Simulation summary

antifluorite K2Te, plane: (1 1 1), along: 1 -1 0; r2SCAN meta-GGA; shear strength of the perfect crystal: 1.5 GPa; γ at τ_max: 25 %
ZrB [No. 166], plane: (0 0 1), along: 1 0 0; DFT (PBEsol); shear strength of the perfect crystal: 1.96 GPa; γ at τ_max: 8 %
FeTiO3 [No. 2], plane: (0 0 1), along: 1 1 0; r2SCAN+U; shear strength of the perfect crystal: 1.5 GPa; γ at τ_max: 3 %